Simulation summary

TASK predicts that B on Si's site near the interface of HfO2 on Si(001) (8.6 Å into the Si from interface 1, the upper (001) face of Si against HfO2) (remark: one site in one model; shallow levels aren't counted) has a charge state of lowest formation energy over the whole Si band gap of -1 e.